DFT results

HSE06//r²SCAN+rVV10 predicts that initially bare β-Si3N4(10-10), after replacing 1.5 N per nm² by 3 F each (1.32 nm² cell) (remark: a rebuilt layer, which a real surface needn't reach) has a ΔV_vac relative to the unmodified surface, referenced to the bulk-like potential in the slab interior of 0.43 eV.
CCSD(T)//ωB97X-D3(BJ) predicts that the Ru(O)H₂ + O⁻ channel of DEA to gaseous RuO₂H₂ (remark: not checked against measurements; some of this molecule's thresholds have a large triples correction) has a thermodynamic energy threshold E_thr at 0 K of 4.28 eV.
transition-state theory on optB88-vdW//r²SCAN+rVV10 predicts that (cyclopentadienyl)tris(dimethylamido)hafnium adsorbed on a full inhibitor layer of iodoethane (bound by EtI → C2H4* + I* + ½ H2; 2.5 per nm²) on bare Ru(0001) (1.57 nm² cell) (remark: not checked against measurements; with estimated vibrations) has an Ea(molecular desorption, 250 °C) in the Arrhenius rate law of 0.89 eV, a log10 of the molecular desorption rate constant in s⁻¹ at 150 °C of 8.5, a log10 of the molecular desorption rate constant in s⁻¹ at 250 °C of 10.6 and a log10 of the molecular desorption rate constant in s⁻¹ at 350 °C of 11.9.
r²SCAN with HSE06 band edges + a hydrogenic model with r²SCAN's band mass gives a zinc interstitial (Znᵢ) in cassiterite (SnO₂) (at the chemical-potential limit giving the lowest formation energy, Δμ(Zn) = -0.48 eV (elemental reference)) (remark: a lower state may be missing; not checked against measurements) a formation energy at the VBM for charge state +1 of -0.73 eV and a formation energy at the VBM for charge state 0 of 2.10 eV.
ωB97M-V/SMD//B3LYP-D4 with no outer waters predicts that the conversion of [ZrF₄(H₂O)₄] to [ZrF₅(H₂O)]⁻ in water by uptake of one F⁻ ion and loss of 3 H₂O (remark: this method missed its lab check; the method's mean absolute error on like measurements is 8.1 log units) has a log K for binding at 25 °C of 22.5 and a ΔG°_rxn(25 °C) of -128.3 kJ/mol.
ωB97M-V//ωB97X-D3(BJ) gives gaseous BH2(vinyl) (name: vinylborane) a C 2p AO contribution to the ionized MO (vertical ionization) of 90 %, a B 2p AO contribution to the ionized MO (vertical ionization) of 5 %, a proportion of the orbital vacated on vertical ionisation lying outside the occupied shells of the free atoms of 5 % and a root-mean-square orbital radius r_rms of the electron removed by vertical ionization of 1.3 Å.
rev-vdW-DF2 predicts that Zn_Mo in MoSi₂(112) (tetragonal, Si-terminated, site depth 5.0 Å) (remark: this method missed its lab check on pure metals) has an E_f(Zn_Mo) with respect to solid Zn and Mo of 3.33 eV.
ωB97M-V//PBE0-D3(BJ) gives the gas-phase reaction AlMe2(OiPr) + NH3 → AlMe(NH2)(OiPr) + CH4 (remark: not checked against measurements; the barrier from the reactants' complex may be much higher) a single-step enthalpy barrier at 298 K from separated reactants of 27.3 kJ/mol, a single-step Gibbs energy of the transition state relative to separated reactants at 298 K and 1 bar of 75 kJ/mol, a single-step Gibbs energy of the transition state relative to separated reactants at 500 K and 1 bar of 106 kJ/mol and a single-step Gibbs energy of the transition state relative to separated reactants at 700 K and 1 bar of 137 kJ/mol.
HSE06-D3(BJ)//r²SCAN+rVV10 predicts that the reaction Si3H8(g) + H* → SiH3* + Si2H6(g) (exchange with a surface group; the molecule's Si atom gives one of its own H atoms to the leaving group, and takes the surface's) at a surface Si atom on H-terminated Si(001)-(2×1) with one subsurface P atom directly below the reaction site (lateral cell area of 2.36 nm²) (remark: not checked against measurements; its electronic state is in doubt; other bonds change too) has a reaction energy with both reactants and products at infinite separation of -0.30 eV, an energy of the adsorbed products relative to the separated reactants, before desorption of -0.75 eV and a product desorption energy of 0.45 eV.
LAK on r²SCAN geometries predicts that an O atom (of a hydroxyl; neighbours In at 2.28 Å (which has 6 O), In at 2.30 Å (6 O), In at 2.31 Å (6 O); H at 0.977 Å; 0.98 Å from the defect) at interstitial H (charge +1; as a hydroxyl; nearest metals In at 2.6 Å, Zn at 2.7 Å, In at 2.7 Å, Ga at 2.7 Å and In at 2.8 Å) in amorphous 3:1:1 indium-gallium-zinc oxide (remark: such values missed their lab check; a learned potential made the glass) has a ¹⁷O quadrupolar coupling constant C_Q of -6.61 MHz and an EFG asymmetry parameter η of 0.19.
RPBE//r²SCAN+rVV10 gives the etch step (*Si)(*SiH)2Si(OH) + H2O(g) → (*SiH)2Si(OH)2 + *SiH (H2O breaking the Si-Si back bond) on H-Si(110) surface with each top Si atom singly terminated (1.25 nm² slab model) (remark: not checked against measurements) a reactant adsorption energy (negative if bound) of -0.15 eV and a reaction energy from separated reactants to product of -0.15 eV.
LAK on r²SCAN geometries gives F-43m 3C-SiC with N impurities filling 3.12% of the C sites (N_N = 1.5×10²¹ cm⁻³) (without spin-orbit coupling, periodic arrangement of neutral dopant atoms, undoped bulk r2SCAN cell dimensions) (remark: not checked against measurements) a v_doped/v_undoped (band velocity at the Fermi surface, supercell folding corrected) of 1, a spectral weight of the unfolded band at the Fermi surface of 94 %, a contribution of nitrogen orbitals to the band on the Fermi surface (FS) of 2.3 % and a replaced-atom character of the undoped band at the Fermi surface of 0.8 %.
r2SCAN predicts that the 10 non-hydroxyl O atoms (those within 4 Å of the defect) at interstitial H (charge +1; as a hydroxyl; nearest metals Zn at 2.4 Å, Ga at 2.5 Å, Zn at 2.6 Å, Zn at 2.8 Å and Zn at 2.9 Å) in amorphous In-Ga-Zn oxide (In:Ga:Zn = 1:3:6) (remark: not checked against measurements; a learned potential made the glass; without the cell's charged background, about 0.2 eV higher per unit of positive charge) has a site-averaged initial-state O 1s CLBE shift relative to the same sites without the defect of 0.16 eV.
PBE0-D3(BJ) predicts that gaseous AsCl has a dipole moment of 1.28 D, an energy of the highest occupied molecular orbital of -6.75 eV, a calculated HOMO-LUMO separation of 3.81 eV, a vibrational zero-point energy of 2.6 kJ/mol, a standard molar entropy at 298 K of 248 J/(mol K) and a calculated harmonic wavenumber of the strongest IR absorption band of 428 cm⁻¹.
ωB97M-V/SMD//B3LYP-D4 predicts that Si–H bond cleavage in SiH(SiH₃)₂-H (Si cluster model) by H2O in aqueous solution (associative pathway in pure water, 4 extra explicit H2O) (remark: this method missed its lab check) has a gas-phase electronic energy term in the Gibbs free energy barrier ΔG‡ at 25 °C of 110.4 kJ/mol, a continuum solvation component of the Gibbs free energy barrier at 25 °C of -30.3 kJ/mol, a zero-point correction to the Gibbs free energy barrier at 25 °C of -6.2 kJ/mol, a thermal enthalpy correction to ΔG‡ (excluding ZPE) at 25 °C of -3.8 kJ/mol and an entropy term (-TΔS) of the free energy barrier at 25 °C of 53.8 kJ/mol.
PBEsol on rescaled r²SCAN geometries gives mode I cleavage on (0001) in MoP in P6̄m2 (structure type WC, stepped cleavage surfaces, lateral cell size 3.24 × 5.60 Å) (remark: not checked against measurements) a work of cleavage into two relaxed surfaces with the energetically most favourable structure found at the r2SCAN level of 5.51 J m⁻².
r2SCAN predicts that w-MgS with a 180° domain wall on (213̄0) (IDB* wall with one kink per 2.5 unit cells, moving by kink propagation, -3% biaxial strain in the basal plane) (remark: not checked against measurements) has a domain-wall energy of 121.2 mJ/m², an energy barrier for domain-wall motion by one step, per unit area of 94.7 mJ/m² and a polarization difference across the domain wall of 122.1 μC/cm2.
r²SCAN on r²SCAN+rVV10 geometries predicts that intact adsorbed pyrrole on a-Al₂O₃ with OH coverage of 7.2 nm⁻² (surface coverage 0.90 nm⁻²) (remark: one small patch, and a learned potential made the glass; the surface is metastable, as it has a lower form; a bond of the surface opens) has a change in the vacuum energy level from the adsorbate-free to the adsorbate-covered surface of 0.07 eV.
HSE06 on r²SCAN geometries predicts that an In atom (neighbours O at 2.06, 2.15, 2.18, 2.20 and 2.28 Å; nearest metal In at 3.32 Å; 4.73 Å from the defect) at an O vacancy (charge +1; the missing O was bonded to 2 In and 2 Zn; nearest metals Zn at 1.8 Å, Zn at 1.9 Å, In at 2.0 Å, In at 2.4 Å and Ga at 3.7 Å) in amorphous 2:1:1 indium-gallium-zinc oxide (remark: a learned potential made the glass; it may ionize in a larger cell; this form is never the stable one in HSE06) has a s-orbital spin population in the atom's PAW sphere of 0.006 electrons, a p spin population ρp inside the atom's PAW sphere of 0.002 electrons and a d spin density integrated over the atom's PAW sphere of 0.000 electrons.
PBEsol gives Al lattice self-diffusion (remark: the same calculation in r2SCAN missed its lab check) an energy required to form an Al vacancy of 0.76 eV and an Al self-interstitial formation energy of 3.03 eV.
PBEsol ΔSCF on r²SCAN+rVV10 geometries gives an O atom (bonded to C and Si, and to Si of the surface; one of 3 alike) of intact adsorbed Si(OEt)4 on bare CoSi2(111), ending in a Si-Co-Si trilayer (coverage 0.91 per nm²) (remark: not checked against measurements) a core-level O 1s binding-energy shift (relative to O bonded to C and Si in gaseous Si(OEt)4, after adding the adsorbate-free surface's work function) of 0.29 eV.
r²SCAN+rVV10 predicts that MeCHO adsorbed on amorphous SiO2 with 2.1 OSiMe3 and 2.1 OH per nm² (adsorbed without dissociation, 0.69/nm²) (remark: distant slab atoms move, so it may depend on the cell's size; one small patch, and a learned potential made the glass; the surface is metastable, as it has a lower form; at best metastable, as a reacted form is lower in r2SCAN+rVV10) has a net Bader charge of the adsorbate of 0.03 e and a vacuum level shift ΔE_vac due to adsorption of -0.46 eV.
harmonic transition-state theory on optB88-vdW//rev-vdW-DF2 gives loss of one O atom from adsorbed CH₃C(CH₃)O to the surface, forming CH₃CCH₃* and O*, on Si-terminated TiSi₂ (C54) (111) (remark: the same calculation in rev-vdW-DF2 missed its lab check on barriers) a log10(k1/s⁻¹), forward step, T = 200 °C of 8.7, a log10(k1/s⁻¹), forward step, T = 300 °C of 9.5, a log10(k1/s⁻¹), forward step, T = 400 °C of 10.1, a log10 of the backward rate constant in site⁻¹ s⁻¹ at 300 °C and unit coverages of 3.9 and a log10 of the reaction probability per gas-surface collision at 300 °C of 0.0.
r2SCAN gives LiPdAl₂ in Fm3̄m (relaxed using the r2SCAN functional) a vF (Fermi-surface average) of 11.6 ×10⁵ m/s.
transition-state theory on HSE06-D3(BJ)//r²SCAN+rVV10 gives the reaction O-H* + HfCp2Cl2 → O-Hf(C5H5)2Cl* + HCl (HfCp2Cl2 = dichlorobis(cyclopentadienyl)hafnium) on amorphous MoO₃ slab with a surface OH density of 4.1 per nm², modeling the native oxide on molybdenum (1.46 nm² supercell, gas pressure 10 Pa) (remark: r2SCAN+rVV10 missed its lab check on sticking probabilities; from a constrained structure, not a true saddle; one patch of a glass that a learned potential made; with estimated vibrations) a log10 of the net rate per site in s⁻¹ at 150 °C, for this reaction in the absence of competing ones of 4.1, a log10 of the net rate per site in s⁻¹ at 250 °C, for this reaction in the absence of competing ones of 4.0, a log10 of the net rate per site in s⁻¹ at 350 °C, for this reaction in the absence of competing ones of 3.7 and a log10 of the net rate per site in s⁻¹ at 450 °C, for this reaction in the absence of competing ones of 3.2.
rev-vdW-DF2 gives the H-transfer step from adsorbed C₂H₅ to the Ir(111) surface, C₂H₅* → CH₃CH* + H* (remark: this method missed its lab check) an activation energy (Ea) relative to the adsorbed reactant state of 0.33 eV.
DD-RSH-CAM predicts that interstitial P in zinc-blende CdS in F-43m (remark: a lower state may be missing; a further charge may be stable; the guest may have taken a host atom's site; this method missed its lab check) has a lowest stable charge state of -1 e.
r²SCAN-D4/SMD//B3LYP-D4 with no outer waters gives the aqueous conversion of [La(HPO4)(H2O)8]⁺ (capped square antiprismatic, singlet, ligand bound by 1 phosphoryl O, protonated at phosphoryl O) to [La(HPO4)(H2O)7]⁺ (dodecahedral, singlet, ligand bound by 1 phosphoryl O, protonated at phosphoryl O) (balanced by liquid water; ligand, in any protonation state: phosphate) (remark: not checked against measurements) a ΔG⦵ at 25 °C of 3.5 kJ/mol.
B2GP-PLYP-D3(BJ)//ωB97X-D3(BJ) predicts that the gas-phase dissociation ZnEt(SH) → Zn(SH) + C2H5 (remark: not checked against measurements) has a bond strength (BDE, 0 K) of 2.82 eV.
RPBE at r²SCAN's lattice predicts that a vacancy of Hf next to interstitial H in monoclinic HfO2 in P21/c (charge -1, at a 3-fold site of O, C1 symmetry, local vibrational mode: the highest of 3, mainly a stretch of O-H) (remark: the structure may be metastable in r2SCAN; the structure changed as it relaxed) has a harmonic frequency ω of 3545 cm⁻¹.
optB88-vdW//rev-vdW-DF2 predicts that the CH₃N(CH₃)CH₂C(CH₂)O adsorbate on Cu(111) (remark: the same calculation in rev-vdW-DF2 missed its lab check) has a reaction energy of formation from gaseous CH₄, H₂O, NH₃ and H₂ of 4.80 eV.
PBE0-D3(BJ) gives the gas-phase reaction SnMe3(NCO) → SnMe3 + NCO a R(Sn-N_LG) in the reactant, LG = leaving group of 2.049 Å, a sum of Wiberg-Mayer bond orders to the leaving ligand of 0.68, an inverse compliance constant of the breaking bond of 228 N/m, a sum of Bader atomic charges over the leaving ligand in the reactant of -0.71 e and a non-ZPE-corrected dissociation energy to fragments in their unrelaxed geometries of 424 kJ/mol.